First-principles data

a calculation of masses (PBEsol's bands fitted to HSE06's, without spin-orbit coupling) gives monoclinic dimagnesium nickel tetrahydride an assured density-of-states mass of the electrons in HSE06 of 1.85 mₑ and a limited density-of-states mass of the electrons in HSE06 of 1.85 mₑ.

a calculation of masses (PBEsol's bands fitted to HSE06's, without spin-orbit coupling) predicts that SrBe<sub>2</sub>As<sub>2</sub> [P-3m1, No. 164] has an assured density-of-states mass of the electrons in HSE06 of 1.98 mₑ.